DFT results

formula; space group; case; method; result
Zn3SiGe2P6; C2; -; r2SCAN; formation energy from the elements -0.29 eV/atom
PdIr5; P-3m1; substitutional Pt on the Pd site (Pt_Pd), 25% Pt-doped; SCAN; electronic DOS in a window of about ±0.4 eV centered on the Fermi energy 0.873 states/eV per atom
ScLa2; -; film, in (110) orientation,, ~10 Å thick, outermost La replaced by Ce; PBEsol; "mean nearest-neighbour distance 3.165 angstrom; thickness between the outermost atoms 7.245 angstrom; nearest-neighbour separation between a substitutional atom and the host film 3.241 angstrom"
MgBeZnTe3; P3m1; -; LDA; m_e* 0.13 m_0